HSE06 + SOC gives conduction electrons in Ca₄Bi₂O (space group I4/mmm) a peak τ-scaled power factor σS²/τ at 300 K of 5.5 ×10¹⁰ W/(m K² s), a peak τ-scaled power factor σS²/τ at 600 K of 19 ×10¹⁰ W/(m K² s) and a peak τ-scaled power factor σS²/τ at 900 K of 35 ×10¹⁰ W/(m K² s). r2SCAN + SOC gives conduction electrons in ordered Hg₀.₅Cd₀.₅S (space group P4̄m2) (remark: The undoped crystal's own electrons and holes change the coefficient by 10 μV/K or more up to 10¹⁸ per cm³ at 900 K, and the second set's often at heavier doping and lower temperature too. Those values hang on the gap, and on giving electrons and holes the same relaxation time. r2SCAN usually makes a gap too narrow. HSE06 gives these bands a gap of 1.22 eV) a peak τ-scaled power factor σS²/τ at 300 K of 1.1 ×10¹⁰ W/(m K² s), a peak τ-scaled power factor σS²/τ at 600 K of 3.1 ×10¹⁰ W/(m K² s) and a peak τ-scaled power factor σS²/τ at 900 K of 5.7 ×10¹⁰ W/(m K² s). HSE06 + SOC gives conduction electrons in MgGa₂Se₂S₂ (space group R3̄m) a peak τ-scaled power factor σS²/τ at 300 K of 4.2 ×10¹⁰ W/(m K² s), a peak τ-scaled power factor σS²/τ at 600 K of 18 ×10¹⁰ W/(m K² s) and a peak τ-scaled power factor σS²/τ at 900 K of 39 ×10¹⁰ W/(m K² s). r2SCAN + SOC gives p-type carriers in AgIrS₂ (space group P2₁/m) (remark: The undoped crystal's own electrons and holes change the coefficient by 10 μV/K or more up to 10¹⁸ per cm³ at 900 K, and the second set's often at heavier doping and lower temperature too. Those values hang on the gap, and on giving electrons and holes the same relaxation time. r2SCAN usually makes a gap too narrow. HSE06 gives these bands a gap of 1.82 eV) a peak τ-scaled power factor σS²/τ at 300 K of 22 ×10¹⁰ W/(m K² s), a peak τ-scaled power factor σS²/τ at 600 K of 44 ×10¹⁰ W/(m K² s) and a peak τ-scaled power factor σS²/τ at 900 K of 67 ×10¹⁰ W/(m K² s). r2SCAN + SOC predicts that conduction electrons in ordered MgTe₀.₂Se₀.₈ (space group I4̄m2) has a largest ratio of power factor to scattering time at 900 K with a thermopower of at least 100 μV/K in magnitude of 8.8 ×10¹⁰ W/(m K² s). r2SCAN + SOC gives p-type carriers in Zn₃In₂F₈ (space group C2/m) a peak τ-scaled power factor σS²/τ at 300 K of 8.3 ×10¹⁰ W/(m K² s), a peak τ-scaled power factor σS²/τ at 600 K of 17 ×10¹⁰ W/(m K² s) and a peak τ-scaled power factor σS²/τ at 900 K of 24 ×10¹⁰ W/(m K² s). r2SCAN + SOC gives conduction electrons in MgBeSi₂As₄ (space group I4̄) a largest ratio of power factor to scattering time at 300 K with a thermopower of at least 100 μV/K in magnitude of 10 ×10¹⁰ W/(m K² s) and a largest ratio of power factor to scattering time at 600 K with a thermopower of at least 100 μV/K in magnitude of 40 ×10¹⁰ W/(m K² s). HSE06 + SOC gives p-type carriers in Na₂TiOS₂ (space group P2₁/c) a peak τ-scaled power factor σS²/τ at 300 K of 9.3 ×10¹⁰ W/(m K² s), a peak τ-scaled power factor σS²/τ at 600 K of 13 ×10¹⁰ W/(m K² s) and a peak τ-scaled power factor σS²/τ at 900 K of 15 ×10¹⁰ W/(m K² s).